Task: estimate the DFT-PBEsol result for the (001) surface of Be3Cu (C2/m) (12.8 Å film) (remark: doubtful: it includes the strain energy of another functional's geometry).
Answer: surface energy 2.33 J m-2

Task: estimate the DFT-PBEsol result for LaYSc2O6 (Cm).
Answer: smallest interatomic separation 1.987 Å